reactant complex of the gas-phase ligand exchange Al(CH3)2Cl + Al(N(CH3)2)3 → Al(N(CH3)2)(CH3)Cl + Al(N(CH3)2)2(CH3), singlet spin state by PW6B95-D3(BJ)//ωB97X-D3(BJ) (remark: not checked against measurements) -> ΔH(298 K) relative to separated reactants -179.0 kJ/mol
reactant complex of the gas-phase abstraction Pt(CH3)2(cod) + O → Pt(CH2)(CH3)(cod) + OH, triplet; cod: 1,5-cyclooctadiene by PW6B95-D3(BJ)//ωB97X-D3(BJ) (remark: not checked against measurements) -> ΔH(298 K) relative to separated reactants -76.0 kJ/mol
the product complex of the gas-phase ligand exchange RuOF4 + Zn(C2H5)2 → RuO(C2H5)F3 + Zn(C2H5)F, singlet by ωB97M-V//ωB97X-D3(BJ) (remark: not checked against measurements) -> ΔH(298 K) relative to separated reactants -279.2 kJ/mol
prereaction complex for gas-phase formation of WHBr(CO)5 from W(CO)5 and HBr by oxidative addition (OA), singlet spin state by r²SCAN-D4//ωB97X-D3(BJ) (remark: not checked against measurements) -> ΔH(298 K) relative to separated reactants -65.4 kJ/mol
product complex of the gas-phase protolysis Ru(dmpd)2 + HI → Ru(dmpd)I + Hdmpd, singlet; Hdmpd: 2,4-dimethyl-1,3-pentadiene, dmpd: 2,4-dimethylpentadienyl by r²SCAN-D4//ωB97X-D3(BJ) (remark: not checked against measurements) -> ΔH(298 K) relative to separated reactants -95.6 kJ/mol
intermediate of the gas-phase protolysis Pt(CH3)2CpCl + HCl → Pt(CH3)CpCl2 + CH4, singlet PES, new H–C bond alongside the initial Pt–C bond, without any other reacting bonds by PBE0-D3(BJ)//ωB97X-D3(BJ) (remark: not checked against measurements) -> ΔH(298 K) relative to separated reactants 130.6 kJ/mol
reactant complex of the gas-phase reaction Mo(N(CH3)2)4 + Si(OH)(NH2)3 → Mo(OSi(NH2)3)(N(CH3)2)3 + HN(CH3)2, singlet; second reactant: a molecular model of a silanol on nitride; surface modeled: silicon nitride by ωB97M-V//ωB97X-D3(BJ) (remark: not checked against measurements; spin-contaminated) -> ΔH(298 K) relative to separated reactants -33.3 kJ/mol
reactant complex of the gas-phase protolysis Ta((CH3)3CN)(N(CH3)2)3 + CH3CH(CH3)OH → Ta(CH3CH(CH3)O)((CH3)3CN)(N(CH3)2)2 + HN(CH3)2, singlet spin state by r²SCAN-D4//ωB97X-D3(BJ) (remark: not checked against measurements) -> ΔH(298 K) relative to separated reactants -32.5 kJ/mol
the reactant complex of the gas-phase ligand exchange Nb(CH3O)5 + Zn(C2H5)2 → Nb(C2H5)(CH3O)4 + Zn(C2H5)(CH3O), singlet by PW6B95-D3(BJ)//ωB97X-D3(BJ) (remark: not checked against measurements) -> ΔH(298 K) relative to separated reactants -46.8 kJ/mol
the reactant complex of the gas-phase abstraction Ni(tmeda)Cl2 + NH2 → Ni(CH3N(CH2)CH2CH2N(CH3)CH3)Cl2 + NH3, doublet; tmeda: tetramethylethylenediamine by r²SCAN-D4//ωB97X-D3(BJ) (remark: not checked against measurements; spin-contaminated) -> ΔH(298 K) relative to separated reactants -108.6 kJ/mol
product complex of the gas-phase abstraction Cu(Me-amd) + O → Cu(CH3NC(CH3)NCH2) + OH, triplet; Me-amd: N,N'-dimethylacetamidinate by PBE0-D3(BJ)//ωB97X-D3(BJ) (remark: not checked against measurements) -> ΔH(298 K) relative to separated reactants -372.0 kJ/mol
reactant complex of the gas-phase ligand exchange Co(tmeda)Cl2 + SiH2I2 → Co(tmeda)ClI + SiH2ClI, quartet; tmeda: tetramethylethylenediamine by PBE0-D3(BJ)//ωB97X-D3(BJ) (remark: not checked against measurements) -> ΔH(298 K) relative to separated reactants -25.6 kJ/mol
Sn(CH3)Cl3···Ga(CH3)2Cl product complex formed by gas-phase ligand exchange between SnCl4 and Ga(CH3)3, singlet spin state by PBE0-D3(BJ)//ωB97X-D3(BJ) (remark: not checked against measurements) -> ΔH(298 K) relative to separated reactants -127.7 kJ/mol
the reactant complex of the gas-phase protolysis SiH3N(CH3)2 + CH3C(O)OH → SiH3OC(CH3)(O) + HN(CH3)2, singlet by r²SCAN-D4//ωB97X-D3(BJ) (remark: not checked against measurements) -> ΔH(298 K) relative to separated reactants -40.6 kJ/mol
the product complex of the gas-phase ligand exchange NbCl5 + Ga(CH3)3 → Nb(CH3)Cl4 + Ga(CH3)2Cl, singlet by ωB97M-V//ωB97X-D3(BJ) (remark: not checked against measurements) -> ΔH(298 K) relative to separated reactants -99.3 kJ/mol
the reactant complex of the gas-phase addition Mo((CH3)3CN)2(N(CH3)2)2 + BH3 → MoH(BH2NC(CH3)3)((CH3)3CN)(N(CH3)2)2, singlet by r²SCAN-D4//ωB97X-D3(BJ) (remark: not checked against measurements) -> ΔH(298 K) relative to separated reactants -169.7 kJ/mol
reactant complex of the gas-phase protolysis Co(acac)2 + CH3OH → Co(CH3O)(acac) + Hacac, quartet; Hacac: acetylacetone (enol), acac: acetylacetonate by PBE0-D3(BJ)//ωB97X-D3(BJ) (remark: not checked against measurements) -> ΔH(298 K) relative to separated reactants -26.3 kJ/mol
the product complex of the gas-phase ligand exchange MoBr4 + Al(CH3)3 → Mo(CH3)Br3 + Al(CH3)2Br, triplet by r²SCAN-D4//ωB97X-D3(BJ) (remark: not checked against measurements) -> ΔH(298 K) relative to separated reactants -117.1 kJ/mol
reactant complex (RC) for the ligand-exchange reaction Nb(CH3)3Cl2 + BH3 → NbH(CH3)2Cl2 + BH2CH3 in the gas phase, singlet spin state by r²SCAN-D4//ωB97X-D3(BJ) (remark: not checked against measurements) -> ΔH(298 K) relative to separated reactants -87.9 kJ/mol
RuF5···Si2Cl6 precursor complex on the gas-phase silylation pathway to Ru(SiCl3)F4 + SiCl3F, quartet PES by r²SCAN-D4//ωB97X-D3(BJ) (remark: not checked against measurements) -> ΔH(298 K) relative to separated reactants -79.7 kJ/mol
reactant complex (RC) for the ligand-exchange reaction WH3Cl2 + AlH3 → WH4Cl + AlH2Cl in the gas phase, doublet state by ωB97M-V//ωB97X-D3(BJ) (remark: not checked against measurements; strong spin-orbit coupling is left out) -> ΔH(298 K) relative to separated reactants -136.0 kJ/mol
VO(C2H5)Cl2···Al(C2H5)2Cl product complex formed by gas-phase ligand exchange between VOCl3 and Al(C2H5)3, singlet spin state by ωB97M-V//ωB97X-D3(BJ) (remark: not checked against measurements) -> ΔH(298 K) relative to separated reactants -150.8 kJ/mol
reactant complex of the gas-phase oxidative addition Rh(EtCp)(CO) + HBr → RhH(EtCp)Br(CO), singlet spin state by PBE0-D3(BJ)//ωB97X-D3(BJ) (remark: not checked against measurements) -> ΔH(298 K) relative to separated reactants -77.4 kJ/mol
an intermediate of the gas-phase ligand exchange TaHI4 + BH3 → TaH2I3 + BH2I, singlet, with both the old and the new bonds by PW6B95-D3(BJ)//ωB97X-D3(BJ) (remark: not checked against measurements) -> ΔH(298 K) relative to separated reactants -94.8 kJ/mol